Calculations on a 3-atom Pd cluster on monolayer 1T-HfS2 (lowest form found, unreacted with the surface) with DFT (PBEsol) (remark: the same calculation in r2SCAN+rVV10 missed its lab check) yield an energy per atom to break the cluster up completely into isolated adatoms on the surface of -0.26 eV, an energy per atom relative to the bulk metal of 0.66 eV and a mean adsorption energy per atom relative to free atoms (positive = exothermic) of 3.78 eV.

With rev-vdW-DF2, we obtain for a 3-atom W cluster on α-cristobalite SiO2(101) with 2.4 OSiMe3 and 2.4 OH per nm² (lowest form found, unreacted with the surface) (remark: the same calculation in r2SCAN+rVV10 missed its lab check; may include a change of the surface itself; an atom lies within the surface; rests on an intact structure that is metastable against reacting with the surface) an energy per atom to break the cluster up completely into isolated adatoms on the surface of 3.55 eV, an E_detach (one atom to an isolated adatom) of 5.14 eV, an energy per atom relative to the bulk metal of 4.70 eV and a mean adsorption energy per atom relative to free atoms (positive = exothermic) of 4.03 eV.

With RPBE, we obtain for a 4-atom Pt cluster on θ-TaN(0001) with a full layer of NH in the sites of the next N (lowest form found, unreacted with the surface) (remark: the same calculation in r2SCAN+rVV10 missed its lab check; another search's cluster is lower in this method; a larger cell may hold a lower, longer shape; rests on an intact structure that is metastable against reacting with the surface; an idealized termination) an energy per atom to break the cluster up completely into isolated adatoms on the surface of 1.47 eV, an E_detach (one atom to an isolated adatom) of 1.39 eV, an energy per atom relative to the bulk metal of 2.19 eV, a mean adsorption energy per atom relative to free atoms (positive = exothermic) of 2.64 eV and an energy to split into supported clusters of 2 and 2 atoms of 1.68 eV.

Calculations on a cluster of 4 In atoms on the bare InP(110) surface (lowest form found, unreacted with the surface) with DFT (PBEsol) (remark: the same calculation in r2SCAN+rVV10 missed its lab check; the flat form isn't level) yield an energy per atom to break the cluster up completely into isolated adatoms on the surface of 0.32 eV, an E_detach (one atom to an isolated adatom) of 0.49 eV, a mean adsorption energy per atom relative to free atoms (positive = exothermic) of 2.45 eV and an energy to split into supported clusters of 2 and 2 atoms of 0.67 eV.